According to r2SCAN, Re<sub>2</sub>FePt [P-6m2, no. 187] has a volume of 14.1 A^3/atom.
At the r2SCAN level, Zn3Au10F8 [P2/m] (no spin) shows a volumetric mass density of 12.54 g/cm3, an E<sub>coh</sub> of 3.40 eV atom⁻¹ and a density of states at the Fermi level of 0.137 per eV per atom.